Computed values

Within r²SCAN+rVV10, a single Mo adatom on one layer of pseudomorphic Ru on Ir(111) (remark: not checked against measurements; the program warned about an electronic state; the added element's arrangement is assumed) is found to have an E$_{d}$ (hopping, easiest direction) of 0.588 eV.
Within LAK on r²SCAN geometries, a Ga atom (with a share of the trapped electrons; neighbours O at 1.89, 1.94 and 1.95 Å; nearest metal Ga at 2.37 Å; 3.26 Å from the defect) at interstitial H (charge -1; as a hydroxyl; nearest metals Ga at 2.4 Å, Ga at 2.7 Å, Ga at 2.8 Å, Ga at 2.9 Å and Ga at 3.1 Å) in amorphous Ga2O3 (remark: such values missed their lab check; a learned potential made the glass; metals trap two of the electrons, and in HSE06 such forms are almost never as stable as charge +1; the sign means little, as η is near 1) is found to have a C_Q(⁷¹Ga) of -23.6 MHz and an EFG asymmetry parameter η of 0.93.
Within unimolecular rate theory on r²SCAN-D4//PBE0-D3(BJ), gaseous ZnI2 (partial pressure 10 Pa in 100 Pa of N$_{2}$) (remark: the same calculation in ωB97M-V missed its lab check on main-group rates) is found to have a decadic logarithm of the maximum total rate coefficient for single-step unimolecular decomposition in s⁻¹ at 100 °C of -30.7, a decadic logarithm of the maximum total rate coefficient for single-step unimolecular decomposition in s⁻¹ at 200 °C of -22.0, a decadic logarithm of the maximum total rate coefficient for single-step unimolecular decomposition in s⁻¹ at 300 °C of -16.4 and a decadic logarithm of the maximum total rate coefficient for single-step unimolecular decomposition in s⁻¹ at 400 °C of -12.5.
Within r²SCAN+rVV10, the reaction Si-CH3 + NH3 → Si-NH2 + CH4 of one molecule with one Si-CH3 bond in amorphous Si$_{36}$N$_{22}$C$_{28}$H$_{54}$ (SiCN:H, [H] = 39 at.%) (once the molecule has reacted with one 1.87 Å bond taken as typical, where the attacked silicon was bonded to 1 N and 3 C and the departing carbon to 3 H and 1 Si, making angles of 105°, 113° and 116° with the bond) (remark: the glass is a bond-switching model) is found to have a d(Si–N) between the attacked atom and the N from the molecule of 1.73 angstrom.
Within LAK ΔSCF on r²SCAN geometries, a Ti atom (bonded to 1 O at 1.99 Å, 1 C at 2.10 Å and 3 Al at 2.75 to 3.11 Å; in the electrode's outer plane) in a stack of amorphous HfO$_{2}$ capacitor with Ti$_{3}$AlC(001) electrodes (remark: atoms' shifts narrowly missed their lab check; one small model of the interface; the stack's own moments are left out) is found to have a Ti 2p3/2 BE (vs. E$_{F}$, calibrated to one measured line) of 454.74 eV and a ΔE$_{B}$(Ti 2p) relative to the mean line inside the electrode of 0.57 eV.
Within r²SCAN+rVV10, W on Al's site in In3AlAs4 (space group P-43m) (an ordered alloy) is found to have a tungsten Bader net charge at a total defect charge of +2 of 1.07 e and a tungsten Bader net charge at a total defect charge of +1 of 1.01 e.
NHN adsorbed on the Ru (0001) facet was studied in optB88-vdW//rev-vdW-DF2 (remark: the same calculation in rev-vdW-DF2 missed its lab check), where its formation energy (reference species: NH$_{3}$(g), H$_{2}$(g)) equals 1.10 eV.
Within DD-PBE0, a +2 charged peroxide defect (self-trapped holes) in amorphous indium gallium zinc oxide (In:Ga:Zn = 4:1:1) (on atoms within a few Å of an O site at the top of the valence band, originally bonded to Zn at 2.01 Å, Zn at 2.02 Å, In at 2.13 Å, In at 2.27 Å) (remark: a learned potential made the glass; not checked against measurements, and a related check on crystals missed; a single hole may be bound too weakly; one site in one model) is found to have a correlation energy U including structural relaxation of -1.06 eV.
Within scalar-relativistic r²SCAN, a neutral V atom interacting with a neutral Fe atom in vacuum (lowest state found, E(AB) − E(A) − E(B)) (remark: not checked against measurements) is found to have an interaction potential at an internuclear distance of 0.2 Å of 11050.8 eV, an interaction potential at an internuclear distance of 0.25 Å of 6736.4 eV, an interaction potential at an internuclear distance of 0.3 Å of 4307.3 eV, an interaction potential at an internuclear distance of 0.35 Å of 2896.0 eV, an interaction potential at an internuclear distance of 0.4 Å of 2042.0 eV and an interaction potential at an internuclear distance of 0.45 Å of 1487.6 eV.
Within r²SCAN-D4//ωB97X-D3(BJ), the electron-induced ion-pair dissociation of gaseous BCl$_{3}$(PH$_{3}$) into PH$_{3}$⁺ and BCl$_{3}$⁻ (remark: not checked against measurements) is found to have a 0 K thermochemical threshold energy of 9.26 eV.
Within harmonic transition-state theory on RPBE//rev-vdW-DF2, the reaction Mo(N(CH3)2)4* → Mo(N(CH3)2)3* + N(CH3)2* on Si-terminated tetragonal MoSi2(112) precovered with 15.7 Si per nm² (slab area 1.65 × 10⁻¹⁴ cm² per cell) (remark: the barrier may be too high, as the path starts above the reactants' lowest state; the search may have missed a lower arrangement of the layer; the layer is metastable) is found to have a log₁₀ of the surface reaction probability per collision from the gas phase at 300 °C of -12.2.
substitutional N on the O site in amorphous In-Ga-O (In:Ga = 1:2) (O site with O–Ga bonds of 1.88, 1.91 and 1.95 Å before defect formation, ε$_{F}$ at the CBM, μ = ½E(N$_{2}$) and ½E(O$_{2}$)) was studied in r²SCAN (remark: a learned potential made the glass; not checked against measurements, and a related check on crystals missed; one site in one model), where its charged-state formation energy (q = +1) equals 5.28 eV and its charged-state formation energy (q = -1) equals 3.49 eV.